DFT results

Within LAK + Boltzmann transport with a constant mean free path, Pd2As (space group Cmc2_1) (r2SCAN-relaxed structure, a < c < b) (remark: the same calculation in r2SCAN missed its lab check) is found to have a Hall carrier concentration n_H at 295 K (from the magnitude of the mean R_H) of 3.07 ×10²² cm⁻³ and a carrier Hall mobility normalised to a mean free path of 1 nm at 295 K of 0.808 cm² V⁻¹ s⁻¹.
IrZr (space group Cmcm) (r2SCAN-relaxed structure, a < c < b) was studied in r2SCAN + Boltzmann transport with a constant mean free path (remark: this method missed its lab check; so anisotropic that a polycrystal's value can lie far from the mean), where its Hall carrier concentration n_H at 295 K (from the magnitude of the mean R_H) equals 1.30 ×10²² cm⁻³ and its carrier Hall mobility normalised to a mean free path of 1 nm at 295 K equals 2.78 cm² V⁻¹ s⁻¹.
CuSr (space group P6_3/mmc) (crystal structure from r2SCAN) was studied in LAK + Boltzmann transport with a constant mean free path (remark: the same calculation in r2SCAN missed its lab check; without dispersion, so weakly bound layers or chains may lie too far apart), where its Hall carrier concentration n_H at 295 K (from the magnitude of the mean R_H) equals 3.77 ×10²² cm⁻³ and its carrier Hall mobility normalised to a mean free path of 1 nm at 295 K equals 0.834 cm² V⁻¹ s⁻¹.
Within r2SCAN + Boltzmann transport with a constant mean free path, AlCuPt2 (space group P4/mmm) (crystal structure from r2SCAN) (remark: this method missed its lab check) is found to have a Hall carrier concentration n_H at 295 K (from the magnitude of the mean R_H) of 1.14 ×10²² cm⁻³ and a carrier Hall mobility normalised to a mean free path of 1 nm at 295 K of 2.71 cm² V⁻¹ s⁻¹.
Within LAK + Boltzmann transport with a constant mean free path, rock-salt YS (space group Fm-3m) (r2SCAN structure) (remark: the same calculation in r2SCAN missed its lab check) is found to have a Hall carrier concentration n_H at 295 K (from the magnitude of the mean R_H) of 2.97 ×10²² cm⁻³ and a carrier Hall mobility normalised to a mean free path of 1 nm at 295 K of 2.10 cm² V⁻¹ s⁻¹.
Ni2YP2 (space group I4/mmm) (crystal structure from r2SCAN) was studied in LAK + Boltzmann transport with a constant mean free path (remark: the same calculation in r2SCAN missed its lab check), where its Hall carrier concentration n_H at 295 K (from the magnitude of the mean R_H) equals 2.15 ×10²² cm⁻³ and its carrier Hall mobility normalised to a mean free path of 1 nm at 295 K equals 1.85 cm² V⁻¹ s⁻¹.
Within PBEsol + Boltzmann transport with a constant mean free path, SnPdLa (space group P-62m) (crystal structure from r2SCAN) (remark: the same calculation in r2SCAN missed its lab check; so anisotropic that a polycrystal's value can lie far from the mean) is found to have a Hall carrier concentration n_H at 295 K (from the magnitude of the mean R_H) of 0.714 ×10²² cm⁻³ and a carrier Hall mobility normalised to a mean free path of 1 nm at 295 K of 2.00 cm² V⁻¹ s⁻¹.
Within r2SCAN + SOC + Boltzmann transport with a constant mean free path, La3Os (space group Pnma) (r2SCAN structure, axes c < a < b) (remark: the same calculation in r2SCAN missed its lab check) is found to have a Hall carrier concentration n_H at 295 K (from the magnitude of the mean R_H) of 1.01 ×10²² cm⁻³ and a carrier Hall mobility normalised to a mean free path of 1 nm at 295 K of 1.33 cm² V⁻¹ s⁻¹.